DFT results

1. polar o-phase (Pca21) ZrO2 (010) film with 8 layers of metal ions and vacuum on both sides, polar axis c, in-plane lattice relaxed, with areas as cut, bare: r2SCAN+rVV10 (remark: not checked against measurements; the k-mesh can miss a band edge) ionisation energy (mean of both faces) 7.43 eV, electron affinity (mean of both faces) 3.32 eV, calculated band gap (counting any surface states) 4.1 eV
2. a free-standing (100) film of 6 cation layers cut from monoclinic (P21/c) Hf0.5Zr0.5O2, Hf and Zr in alternate planes, at +1.5% biaxial strain, bare: HSE06 on r2SCAN+rVV10 geometries (remark: this method missed its lab check; the k-mesh can miss a band edge) ionisation energy (from the bulk band edge, mean of both faces) 8.63 eV
3. polar o-phase (Pca21) HfO2 (100) film with 6 layers of metal ions and vacuum on both sides, polar axis c, with 1 × (3 O replaced by 2 N) on each face per 25 Å² cell: r2SCAN+rVV10 (remark: the same calculation in HSE06 missed its lab check; the k-mesh can miss a band edge) ionisation energy (from the bulk band edge, mean of both faces) 7.86 eV
4. substrate-free ultrathin film of anatase-type TiO2 (parent space group I41/amd, (001) orientation, 3 cation layers), bare: HSE06 on r2SCAN+rVV10 geometries (remark: not checked against measurements; the k-mesh can miss a band edge) ionisation energy (mean of both faces) 7.51 eV, electron affinity (mean of both faces) 3.82 eV, calculated band gap (counting any surface states) 3.7 eV
5. free-standing α-Al2O3(01-12) thin film (corundum, R-3c, 8 cation layers), indexed on a 4.8 × 4.8 × 13.0 Å cell, with 1 HF taken up on each face per 24 Å² cell: r2SCAN+rVV10 (remark: not checked against measurements; sensitive to the arrangement of H; the k-mesh can miss a band edge) ionisation energy (mean of both faces) 8.14 eV, electron affinity (mean of both faces) 2.53 eV, calculated band gap (counting any surface states) 5.6 eV